First-principles data

crystal & space group & case & method & remark & E_surf [J m⁻²] \\
\hline
gamma′-Fe4N & Pm-3m & (111) surface & r²SCAN & - & 2.1 \\
AsMnO8Y2 & I-4m2, no. 119 & (100) surface plane & r²SCAN & - & 0.7 \\
Zr4Cu3 intermetallic & I4/mmm, no. 139 & (001) surface plane & r²SCAN & - & 1.8 \\
TcNi2 intermetallic & Immm, no. 71 & (001) surface plane, ISPIN = 1 & r²SCAN & - & 2.6 \\
Pb2ZrTiO6 & R3 & (11-23) surface & r²SCAN & - & 1.0 \\
Al2SiTe & I-42d & (101) surface & r²SCAN & may be polar & 0.8 \\
niobium selenide (NbSe3) & P2_1/m, no. 11 & (10-1) surface plane & r²SCAN+rVV10 & - & 0.2 \\
Hg2SnSiP4 & I-4 & (110) surface & r²SCAN & - & 0.8 \\
GaAlTe3 & Cc & (110) surface & r²SCAN & may be polar & 0.4 \\
SrMg4Ga2 intermetallic & Cmmm, no. 65 & (151) surface plane & r²SCAN & - & 0.8 \\
LaO6SbZr & Pna2_1, no. 33 & (001) surface plane & r²SCAN & - & 1.3 \\
Na2NbF7 & C2/c & (10-1) surface & r²SCAN & - & 0.2 \\
Ir3Cu intermetallic & Pm-3m, no. 221 & (110) surface plane & r²SCAN & - & 2.2 \\
Hf & P6/mmm, no. 191 & (0001) surface plane & r²SCAN & - & 2.2 \\
Ag2GeS3TeZn & Cm, no. 8 & (010) surface plane & r²SCAN & - & 0.4 \\
zircon-type ScPO4 & I41/amd & (310) surface & r²SCAN+rVV10 & - & 1.1 \\